Simulation summary

r²SCAN predicts that Ru2CaSiC (#63) has a R at λ = 450 nm of 43 %, a R at λ = 550 nm of 44 %, a R at λ = 633 nm of 44 % and a R at λ = 650 nm of 46 %.
r²SCAN predicts that Fe2NbSc (#123) has a R at λ = 450 nm of 55 %, a R at λ = 550 nm of 54 %, a R at λ = 633 nm of 55 % and a R at λ = 650 nm of 56 %.
r²SCAN predicts that Ga2In5Zr4 (#10) has a R at λ = 450 nm of 52 %, a R at λ = 550 nm of 53 %, a R at λ = 633 nm of 53 % and a R at λ = 650 nm of 53 %.
r²SCAN gives Mg2Ni (I4/mmm) a R at λ = 450 nm of 59 %, a R at λ = 550 nm of 58 %, a R at λ = 633 nm of 56 % and a R at λ = 650 nm of 56 %.
r²SCAN predicts that Au15Pd2Sr2 (#166) has a R at λ = 450 nm of 48 %, a R at λ = 550 nm of 57 %, a R at λ = 633 nm of 62 % and a R at λ = 650 nm of 62 %.
r²SCAN gives Ti5HfC5 (#12) a R at λ = 450 nm of 43 %, a R at λ = 550 nm of 44 %, a R at λ = 633 nm of 50 % and a R at λ = 650 nm of 51 %.
r²SCAN predicts that Ca2PdZn6 (P-3m1) has a R at λ = 450 nm of 71 %, a R at λ = 550 nm of 78 %, a R at λ = 633 nm of 78 % and a R at λ = 650 nm of 78 %.
r2SCAN+rVV10 gives BiAgGeTe3 (#44) a R at λ = 450 nm of 76 %, a R at λ = 550 nm of 76 %, a R at λ = 633 nm of 74 % and a R at λ = 650 nm of 74 %.
r²SCAN gives Gd3NiSi2 (Pnma) a R at λ = 450 nm of 44 %, a R at λ = 550 nm of 45 %, a R at λ = 633 nm of 47 % and a R at λ = 650 nm of 47 %.
r²SCAN gives Au2AgBa2 (#127) a R at λ = 450 nm of 39 %, a R at λ = 550 nm of 55 %, a R at λ = 633 nm of 56 % and a R at λ = 650 nm of 56 %.
r²SCAN gives CuPt3B (#166) a R at λ = 450 nm of 48 %, a R at λ = 550 nm of 56 %, a R at λ = 633 nm of 62 % and a R at λ = 650 nm of 63 %.
r²SCAN gives Hg19Cs5 (#87) a R at λ = 450 nm of 43 %, a R at λ = 550 nm of 39 %, a R at λ = 633 nm of 37 % and a R at λ = 650 nm of 38 %.